Computed values

wurtzite GaN (space group #186), complex of a substitutional Ca impurity at the Ga site and a substitutional Si impurity at the Ga site, charge +1, spin 1/2, about C1 symmetry, nucleus: Ga with 4 N at 1.94 to 1.95 Å, 3.38 Å from the atom with the most spin | PBEsol on HSE06 geometries | quadrupole coupling eQVzz/h of ⁶⁹Ga -2.26 MHz | net spin on the atom (in its Voronoi cell) -0.001 electrons
beta-Ga2O3 (space group #12), substitutional Tc impurity at the Ga site, charge +3, spin 1/2, on the Ga site with 4 O at a mean 1.84 Å, about Cs symmetry, nucleus: Ga with 6 O at 1.87 to 2.18 Å, 3.35 Å from the atom with the most spin | r2SCAN on HSE06 geometries | quadrupole coupling eQVzz/h of ⁶⁹Ga 8.07 MHz | net spin on the atom (in its Voronoi cell) 0.002 electrons